compound & space group & theory & direct-transition absorption onset at α = 1 × 10⁴ cm⁻¹ [eV] & computed absorption threshold measured from the band-gap energy [eV] & direct-transition absorption onset at α = 10 × 10⁴ cm⁻¹ [eV] & direct-transition absorption coefficient α(589 nm) [per μm] & ideal solar cell efficiency for a 0.5 μm thick absorber with direct absorption only [%] \\
\hline
NiCO$_3$ & #62 & r2SCAN+U shifted to the HSE06 gap & 5.20 & 0.17 & 5.37 & 0.00 & 0.0 \\
Na$_2$CeNpBr$_8$ & #2 & r2SCAN+U shifted to the HSE06 gap & 3.57 & 0.21 & 5.43 & 0.00 & 1.0 \\